orthorhombic Al4N3P (No. 25) by DFT-PBEsol → ΔEf -1.05 eV/atom
RbCdInBr6 (P312) by r2SCAN+D3(BJ)-ATM → ΔEf -1.43 eV/atom
orthorhombic Al5Cu3 (No. 35) by PET-MAD-S 1.6 (machine-learned potential) → ΔEf -0.09 eV/atom
orthorhombic Ga2AsSb (No. 31) by DFT-r2SCAN → ΔEf -0.32 eV/atom
monoclinic Ag5Ni2 (No. 12) by r2SCAN+rVV10 → ΔEf 0.22 eV/atom
InSb3STe3Se2 (Cm) by rVV10 → ΔEf -0.25 eV/atom
tetragonal Ge2C3 (No. 119) by revTPSS (remark: doubtful: it includes the strain energy of another functional's geometry) → ΔEf 0.65 eV/atom
monoclinic AlHg2 (No. 11) by DFT-PBEsol → ΔEf 0.05 eV/atom
orthorhombic Cr3Ti (No. 71) by DFT (LDA) (remark: doubtful: it includes the strain energy of another functional's geometry) → ΔEf 0.02 eV/atom
orthorhombic Zr3C (No. 71) by DFT-r2SCAN → ΔEf -0.50 eV/atom
In2Ga4AsP3Sb2 (C2) by DFT-r2SCAN → ΔEf -0.31 eV/atom
monoclinic Ge6S5Te (No. 12) by SevenNet-0 (machine-learned potential) (remark: doubtful: it relaxed to a cell whose proportions differ from the given one's by over 8%) → ΔEf -0.16 eV/atom
tetragonal Ga3AlRu6W2 (No. 107) by DFT-PBEsol → ΔEf -0.30 eV/atom
tetragonal LiAu4 (No. 139) by DFT-r2SCAN → ΔEf -0.21 eV/atom
orthorhombic NiY2P (No. 38) by DFT-HSE06 (remark: doubtful: it includes the strain energy of another functional's geometry) → ΔEf -1.10 eV/atom
tetragonal Ga2MnBaGe (No. 123) by WC → ΔEf -0.40 eV/atom
tetragonal ZnAu4Al3 (No. 123) by DFT-r2SCAN → ΔEf -0.25 eV/atom
orthorhombic Lu3LaO4F4 (No. 44) by DFT-r2SCAN → ΔEf -3.78 eV/atom
orthorhombic Ga2Al2NbZr (No. 44) by SCAN+rVV10 → ΔEf -0.50 eV/atom
tetragonal PbGaHf4As6 (No. 121) by rMS-RPBEl → ΔEf -0.59 eV/atom
tetragonal Zn2AgBO4 (No. 121) by DFT-r2SCAN → ΔEf -1.63 eV/atom
orthorhombic Al3AsSb2 (No. 44) by DFT (LDA) (remark: doubtful: it includes the strain energy of another functional's geometry) → ΔEf -0.25 eV/atom
monoclinic NbTaCSe2 (No. 12) by DFT-r2SCAN (remark: doubtful: it includes the strain energy of another functional's geometry) → ΔEf -0.92 eV/atom
Ga2In5As2Sb5 (R3m) by MACE-MPA-0 (machine-learned potential) → ΔEf -0.15 eV/atom